{"compound": "Sn2Ge2SSe7", "space_group": "P3m1", "system": "neutral Sn interstitial, 36-atom cell, from the pure elements", "method": "MACE-MPA-0+D3(BJ) (machine-learned potential)", "formation energy E_f [eV]": 0.1}
{"compound": "cobalt(II) fluorosulfate", "space_group": "P-3", "system": "neutral point defect S_i, 33-atom cell, from the pure elements", "method": "rMS-RPBEl", "remark": "doubtful: it includes the strain energy of another functional's geometry", "formation energy E_f [eV]": 2.8}
{"compound": "AgLaCaSi3", "space_group": "Fmmm", "system": "neutral point defect V_La, 24-atom cell, from the pure elements", "method": "SevenNet-0 (machine-learned potential)", "formation energy E_f [eV]": 3.6}
{"compound": "In3Ga3N4As2", "space_group": "P3m1", "system": "neutral In vacancy (site 2 of 3), 36-atom cell, from the pure elements", "method": "r²SCAN", "formation energy E_f [eV]": 1.1}